{"compound": "MgCuIn₄", "space_group": "I4/mcm", "system": "Cd substituting for Mg, site fraction 1/4", "method": "optB88-vdW", "density of states N(E) averaged over approximately E_F ± 0.4 eV [states/eV per atom]": 0.324}
{"compound": "(001)-oriented Sr₂Sn surface", "space_group": "Pnma", "system": "10.0 Å thick", "method": "r²SCAN", "VBM depth below vacuum [eV]": 2.64}
{"compound": "RhIn₂S₄", "space_group": "Imma", "system": "neutral In vacancy (4-fold site), 28-atom cell, chemical potentials of the pure elements", "method": "r²SCAN", "formation energy [eV]": 0.71}
{"compound": "KNa₂AcI₆", "space_group": "R3", "system": "neutral antisite Ac on the Na sublattice (site 1 of 2), 30-atom supercell", "method": "HSE03", "calculated largest energy gap near the Fermi level [eV]": 3.034, "calculated energy separation between the highest filled and lowest empty states [eV]": 0.864, "total spin magnetic moment of the cell [Bohr magnetons]": 2, "maximum local spin moment [Bohr magnetons]": 0.307}
{"compound": "rhombohedral ScCuO₂", "system": "Rh substituting for Cu, site fraction 1/13", "method": "AK13", "remark": "doubtful", "total spin magnetic moment of the cell [Bohr magnetons]": 0.005, "maximum local spin moment [Bohr magnetons]": 0.001}
{"compound": "La₂AuAl₇", "space_group": "P4mm", "system": "Pb substituting for Al (site 2 of 5), site fraction 1/28", "method": "PBEsol", "density of states N(E) averaged over approximately E_F ± 0.4 eV [states/eV per atom]": 0.425}
{"compound": "FrKAg2Te2", "space_group": "P-3m1", "system": "Cl substituting for Te, 1 in 8", "method": "BEEF-vdW", "remark": "doubtful: it includes the strain energy of another functional's geometry", "energy of substitution [eV]": -0.03}
{"compound": "AgBO2", "space_group": "I-42d", "system": "(110) surface, 4.9 Å film", "method": "PBEsol", "VBM depth below vacuum [eV]": 5.49}
{"compound": "Ag2Au2Sn", "space_group": "Cm", "method": "HSE06", "density of states N(E) averaged over approximately E_F ± 0.4 eV [states/eV per atom]": 0.233, "Voigt–Reuss–Hill shear modulus [GPa]": 18.54, "E_Hill [GPa]": 52.11, "ν_VRH": 0.405, "speed of sound (longitudinal, polycrystalline) [km/s]": 2.997, "transverse sound velocity v_t of the polycrystalline aggregate [km/s]": 1.197}
{"compound": "Ti₄CoZn₃", "space_group": "P4/mmm", "method": "PET-OMat-S (machine-learned potential)", "remark": "without LO-TO splitting", "highest phonon wavenumber at q = 0 (without LO–TO splitting) [cm^-1]": 258}
{"compound": "LiSr3IrO6", "space_group": "R-3c", "system": "Ba substituting for Sr, 1 in 12", "method": "HSE06", "remark": "doubtful: the cells may differ in a second way, such as a distortion that only some of them made, so their differences needn't come from the stated change", "energy of substitution [eV]": -0.06}
{"compound": "Y₅Ge₄", "space_group": "C2/m", "method": "HSE06", "calculated band gap [eV]": 0.00}
{"compound": "Fe2AlSi", "space_group": "Pm-3m", "system": "neutral Si vacancy (site 2 of 2), 32-atom cell, from the pure elements", "method": "vdW-DF2", "remark": "doubtful: it includes the strain energy of another functional's geometry", "formation energy [eV]": 2.28}
{"compound": "Ta2NbWC2", "space_group": "P3m1", "system": "(11-20) surface, 7.7 Å film", "method": "r²SCAN", "mean nearest-neighbour (NN) spacing [angstrom]": 2.112, "slab thickness between the outermost nuclei [angstrom]": 6.165, "minimum distance between any two atoms [angstrom]": 2.034}
{"compound": "SbVO₄", "space_group": "I4₁/a", "method": "LDA", "average volume per atom [Å3/atom]": 11.5}
{"compound": "Ti₄GaC₂As", "space_group": "P6̄m2", "system": "Nb substituting for Ti (site 2 of 2), site fraction 1/16", "method": "PBEsol", "density of states N(E) averaged over approximately E_F ± 0.4 eV [states/eV per atom]": 0.471}